- ReTeSCl4 (I-4): r2SCAN+rVV10 mean Bader basin volume (Re) 13.2 Å³, mean Bader basin volume (Te) 24.5 Å³, mean Bader basin volume (S) 21.7 Å³, mean Bader basin volume (Cl) 30.9 Å³
- Co4MnY (F-43m): r²SCAN mean Bader basin volume (Y) 13.4 Å³, mean Bader basin volume (Mn) 13.9 Å³, mean Bader basin volume (Co) 14.1 Å³
- CMn2Zn (P63/mmc): r²SCAN mean Bader basin volume (Mn) 10.3 Å³, mean Bader basin volume (Zn) 15.8 Å³, mean Bader basin volume (C) 9.4 Å³
- Ag2CdCl9Rb3 (P-3m1): r2SCAN+rVV10 mean Bader basin volume (Rb) 28.5 Å³, mean Bader basin volume (Ag) 15.5 Å³, mean Bader basin volume (Cd) 14.9 Å³, mean Bader basin volume (Cl) 29.5 Å³
- CoMnNbPt (Pmmm): r²SCAN mean Bader basin volume (Nb) 13.0 Å³, mean Bader basin volume (Mn) 11.0 Å³, mean Bader basin volume (Co) 12.5 Å³, mean Bader basin volume (Pt) 19.6 Å³
- praseodymium vanadate (P21/c): r²SCAN mean Bader basin volume (Pr) 16.7 Å³, mean Bader basin volume (V) 7.3 Å³, mean Bader basin volume (O) 14.4 Å³
- BaCuSb2 (Cmcm): r2SCAN+rVV10 mean Bader basin volume (Ba) 27.3 Å³, mean Bader basin volume (Cu) 16.6 Å³, mean Bader basin volume (Sb) 32.9 Å³
- La3Ru3Zn (P21/m): r²SCAN mean Bader basin volume (La) 22.7 Å³, mean Bader basin volume (Ru) 23.7 Å³, mean Bader basin volume (Zn) 17.8 Å³
- S4SnTl4 (P21/c): r2SCAN+rVV10 mean Bader basin volume (Tl) 29.2 Å³, mean Bader basin volume (Sn) 18.1 Å³, mean Bader basin volume (S) 29.8 Å³
- vanadium trifluoride oxide (P21/c): r2SCAN+rVV10 mean Bader basin volume (V) 6.3 Å³, mean Bader basin volume (O) 12.4 Å³, mean Bader basin volume (F) 13.4 Å³
- GdRhI (P-3m1): r2SCAN+rVV10 mean Bader basin volume (Gd) 18.1 Å³, mean Bader basin volume (Rh) 22.4 Å³, mean Bader basin volume (I) 46.9 Å³
- Ba2O10Ru3 (C2/m): r²SCAN mean Bader basin volume (Ba) 21.9 Å³, mean Bader basin volume (Ru) 9.7 Å³, mean Bader basin volume (O) 12.2 Å³
- Cu4GaGe3Sr2 (P-4m2): r²SCAN mean Bader basin volume (Sr) 17.8 Å³, mean Bader basin volume (Cu) 16.2 Å³, mean Bader basin volume (Ga) 18.3 Å³, mean Bader basin volume (Ge) 21.5 Å³
- Ca2BiSb (R3m): r2SCAN+rVV10 mean Bader basin volume (Ca) 15.8 Å³, mean Bader basin volume (Bi) 52.4 Å³, mean Bader basin volume (Sb) 49.9 Å³
- InS2Zr (P3m1): r2SCAN+rVV10 mean Bader basin volume (In) 30.7 Å³, mean Bader basin volume (Zr) 12.5 Å³, mean Bader basin volume (S) 26.0 Å³
- CoMnNi14 (Amm2): r²SCAN mean Bader basin volume (Mn) 9.8 Å³, mean Bader basin volume (Co) 10.7 Å³, mean Bader basin volume (Ni) 10.8 Å³
- AgCa2Sn2 (P4/mbm): r²SCAN mean Bader basin volume (Ca) 15.7 Å³, mean Bader basin volume (Ag) 30.2 Å³, mean Bader basin volume (Sn) 37.3 Å³
- CaCu3Sc2 (P4/mmm): r²SCAN mean Bader basin volume (Ca) 14.7 Å³, mean Bader basin volume (Sc) 11.7 Å³, mean Bader basin volume (Cu) 24.2 Å³
- Ag3Sc2Sn3 (Pmmm): r²SCAN mean Bader basin volume (Sc) 12.2 Å³, mean Bader basin volume (Ag) 21.1 Å³, mean Bader basin volume (Sn) 25.9 Å³
- AgLa2P3Pt4 (P-4m2): r²SCAN mean Bader basin volume (La) 20.1 Å³, mean Bader basin volume (Pt) 20.4 Å³, mean Bader basin volume (Ag) 16.9 Å³, mean Bader basin volume (P) 16.1 Å³
- MnO6PuZn2 (C2/c): r2SCAN+U mean Bader basin volume (Zn) 10.7 Å³, mean Bader basin volume (Mn) 8.2 Å³, mean Bader basin volume (Pu) 15.0 Å³, mean Bader basin volume (O) 13.3 Å³
- AgY6Zn3 (P21/m): r²SCAN mean Bader basin volume (Y) 19.6 Å³, mean Bader basin volume (Ag) 37.5 Å³, mean Bader basin volume (Zn) 32.1 Å³
- Zr2IrAl (P21/m): r²SCAN mean Bader basin volume (Zr) 15.2 Å³, mean Bader basin volume (Ir) 29.8 Å³, mean Bader basin volume (Al) 16.4 Å³
- PrS3Tm (P21/m): r²SCAN mean Bader basin volume (Pr) 19.2 Å³, mean Bader basin volume (Tm) 14.4 Å³, mean Bader basin volume (S) 27.1 Å³